With HSE06, we obtain for Pb<sub>7</sub>SnS<sub>6</sub>Se<sub>2</sub> (P2/m) (biaxially strained by -1.5% in the (100) plane) a calculated smallest direct gap of 0.365 eV, an energy relative to the unstrained cell of 4.370 meV/atom and a mean in-plane stress, positive in tension of -1.698 GPa. With PBEsol+SOC, we obtain for Nb<sub>2</sub>MnIr<sub>2</sub>NiAl<sub>2</sub> (P-4m2) a calculated band gap of 0.0 eV. With optB88-vdW, we obtain for VTiTaGe<sub>3</sub> (vanadium titanium tantalum germanide) (Imm2) (10 GPa) a volume of 16 Å³ per atom. Calculations on the Y-Au-Pd compound Y<sub>2</sub>AuPd<sub>3</sub> (P4mm) with r²SCAN (remark: without LO-TO splitting) yield a highest zone-center phonon of 169 cm⁻¹. Calculations on SrSbAsO6 (P-31c) with r²SCAN yield a volume of 14 Å³ per atom. Calculations on SrAg<sub>2</sub>SiO<sub>3</sub>Se (P1) with MACE-MPA-0+D3(BJ) (machine-learned potential) yield a shear modulus (Hill average) of 19.89 GPa, a Young's modulus (Hill average) of 53.11 GPa, a Poisson's ratio (Hill average) of 0.335, a longitudinal speed of sound in a polycrystal of 3.804 km/s, a transverse speed of sound in a polycrystal of 1.894 km/s and an elastic Debye temperature of 245.3 K. With r²SCAN, we obtain for Cs<sub>2</sub>NiH<sub>5</sub> (cesium nickel hydride) (P4/mmm) a density of states within about 0.4 eV of the Fermi level of 0.099 states/eV per atom, a shear modulus (Hill average) of 13.14 GPa, a Young's modulus (Hill average) of 32.44 GPa, an elastic constant C11 of 44.33 GPa, an elastic constant C12 of 1.50 GPa and an elastic constant C13 of 12.81 GPa. Calculations on RuCo<sub>2</sub>Ni<sub>2</sub>Si<sub>10</sub> (ruthenium cobalt nickel silicide) (R3m) (biaxially strained by -2.4% in the (0001) plane) with GGA-PBEsol yield a calculated band gap of 0.0 eV.